Simulation summary

## tetragonal GaInSc3N5 (I4mm, tetragonal)
PET-OMAD-S (machine-learned potential) results
heat of formation: -1.20 eV atom⁻¹

## TaVN2 (Pmm2)
SCAN results
heat of formation: -1.28 eV atom⁻¹

## cubic InAgAuPd (F-43m, cubic)
LDA results
heat of formation: -0.25 eV atom⁻¹

## orthorhombic Al3Cu2Co (Fmm2, orthorhombic)
r2SCAN results
remark: doubtful: it includes the strain energy of another functional's geometry
heat of formation: -0.06 eV atom⁻¹

## cubic HgSe2 (Pa-3, cubic)
PBE results
heat of formation: -0.01 eV atom⁻¹

## cubic Hg3ZnSe4 (P-43m, cubic)
r2SCAN results
heat of formation: -0.39 eV atom⁻¹

## cubic SiSn (Fm-3m, cubic)
PBEsol results
remark: doubtful: it includes the strain energy of another functional's geometry
heat of formation: 0.28 eV atom⁻¹

## Sn2HfS6, isolated sheet
PBEsol results
heat of formation: -0.78 eV atom⁻¹

## hexagonal Co3YB2 (P6/mmm, hexagonal)
PBE results
heat of formation: -0.49 eV atom⁻¹

## orthorhombic Ge2ZrHfO6 (Pmm2, orthorhombic)
r2SCAN results
heat of formation: -2.48 eV atom⁻¹

## tetragonal HfTiSr2O6 (P4mm, tetragonal)
PBE results
remark: doubtful: it includes the strain energy of another functional's geometry
heat of formation: -3.25 eV atom⁻¹

## cubic palladium disulfide
optB86b-vdW results
remark: doubtful: it includes the strain energy of another functional's geometry
heat of formation: -0.37 eV atom⁻¹
experiment: PdS2 (Pbca): formation enthalpy -18.7 kcal/mol (298 K)

## trigonal LuScO3 (P3m1, trigonal)
MACE-MPA-0 (machine-learned potential) results
heat of formation: -3.67 eV atom⁻¹

## tetragonal Sn7Ir5 (I4mm, tetragonal)
PET-MAD-S 1.6 (machine-learned potential) results
heat of formation: -0.29 eV atom⁻¹

## Cu2AsBr (P3m1)
PET-OMat-S (machine-learned potential) results
heat of formation: -0.02 eV atom⁻¹

## hexagonal SiPb (P63mc, hexagonal)
PBEsol results
remark: doubtful: it includes the strain energy of another functional's geometry
heat of formation: 0.46 eV atom⁻¹